According to r²SCAN+U, LaCoIrO6 in P312 (at 600 K) has a median free path (heat carriers) of 7.9 nm, a median speed (heat carriers) of 2.6 km/s and a median lifetime (heat carriers) of 3.4 ps. According to r²SCAN, IrO<sub>6</sub>W in #14 has a rms displacement at 298 K (Ir, a) of 0.052 Å, a rms displacement at 298 K (Ir, b) of 0.052 Å, a rms displacement at 298 K (Ir, c) of 0.055 Å, a rms displacement at 298 K (W, a) of 0.062 Å, a rms displacement at 298 K (W, b) of 0.061 Å and a rms displacement at 298 K (W, c) of 0.064 Å. At the r²SCAN+rVV10 level, BrOSc in #59 (evaluated at temperature T = 600 K) shows a median free path (heat carriers) of 2.5 nm, a median speed (heat carriers) of 3.1 km/s and a median lifetime (heat carriers) of 0.93 ps. At the r²SCAN level, CaB12H12 in C2/c shows a mean on site force constant (Ca) of 71 N/m, a mean on site force constant (B) of 446 N/m and a mean on site force constant (H) of 152 N/m.